First-principles data

OH-terminated amorphous HfO₂ (6.7 OH nm⁻²), surface Hf atom (bonded to 7 O, and to O of the adsorbate; 3.3 Å below the adsorbate-free surface's top heavy atom) beside reacted MeSO3H (split into CH3O3S (on Hf) and H (on O)), coverage 0.84 per nm² by PBEsol ΔSCF on r²SCAN+rVV10 geometries (remark: its lab check passed, but had no case like this; one small patch, and a learned potential made the glass; other products may be lower; less sure for a transition metal in a compound) => Hf 4f7/2 BE shift from the substrate signal 0.37 eV